Calculated properties

r²SCAN gives CeMn3Rh3As4 (space group P-6m2) a calculated density of 8.42 g/cm3, an energy above the convex hull of competing phases of 43 meV per atom, a cohesion energy of 4.47 eV/atom and a DOS at the Fermi level of 0.52 per eV per atom.
r²SCAN predicts that YCo (space group Pm-3m) (NSP calculation) has a calculated density of 6.67 g/cm3, a cohesion energy of 4.35 eV/atom and a DOS at the Fermi level of 0.66 per eV per atom.
r²SCAN+rVV10 gives Ag2Pb3Se4 (space group R-3m) a calculated density of 8.12 g/cm3, an energy above the convex hull of competing phases of 17 meV per atom and a cohesion energy of 3.41 eV/atom.
r²SCAN gives SrBeCm2O5 (space group C2) a calculated density of 9.76 g/cm3, an energy above the convex hull of competing phases of 37 meV per atom and a cohesion energy of 6.28 eV/atom.
r²SCAN gives Li5Co3N3 (space group P-62m) a calculated density of 3.37 g/cm3, an energy above the convex hull of competing phases of -17 meV per atom, a cohesion energy of 3.68 eV/atom and a DOS at the Fermi level of 0.15 per eV per atom.
In the lab, CaMg2Sb2 (P-3m1) shows a density of 3.95 g/cm³ (Al2CaSi2 type, direct density measurement). r²SCAN+rVV10 gives CaMg2Sb2 (space group P-3m1) a calculated density of 3.92 g/cm3, an energy above the convex hull of competing phases of -102 meV per atom and a cohesion energy of 3.17 eV/atom.
r²SCAN+U predicts that Rb2FeO3 (space group Cmcm) has a calculated density of 3.79 g/cm3.
GGA-PBE gives Na4SnO3 (space group Cc) a calculated density of 2.94 g/cm3, an energy above the convex hull of competing phases of 43 meV per atom and a cohesion energy of 3.45 eV/atom.
r²SCAN predicts that Sr7Mn2O10 (space group R-3m) has a calculated density of 4.90 g/cm3, an energy above the convex hull of competing phases of 93 meV per atom and a cohesion energy of 5.24 eV/atom.
GGA-PBE predicts that VBO3 (space group P6322) has a calculated density of 3.94 g/cm3, an energy above the convex hull of competing phases of 95 meV per atom, a cohesion energy of 6.43 eV/atom and a DOS at the Fermi level of 0.56 per eV per atom.
r²SCAN gives Cs2SbAs2 (space group Fmmm) a calculated density of 4.09 g/cm3, an energy above the convex hull of competing phases of 12 meV per atom and a cohesion energy of 2.49 eV/atom.
r²SCAN gives CsLiMoP2 (space group I-4m2) a calculated density of 4.06 g/cm3, an energy above the convex hull of competing phases of 167 meV per atom, a cohesion energy of 3.44 eV/atom and a DOS at the Fermi level of 0.45 per eV per atom.
r²SCAN+D4 predicts that Nb2I6Cl (space group P-1) has a calculated density of 5.30 g/cm3 and an energy above the convex hull of competing phases of 39 meV per atom.
r²SCAN predicts that Cu2MgAl2Te5 (space group Cm) has a calculated density of 4.90 g/cm3 and a cohesion energy of 3.33 eV/atom.
r²SCAN+U predicts that Li3Co2RuO6 (space group C2/m) has a calculated density of 5.03 g/cm3 and an energy above the convex hull of competing phases of 2 meV per atom.
r²SCAN+rVV10 gives KPdAlCl6 (space group P-1) a calculated density of 2.53 g/cm3, an energy above the convex hull of competing phases of 54 meV per atom and a cohesion energy of 3.46 eV/atom.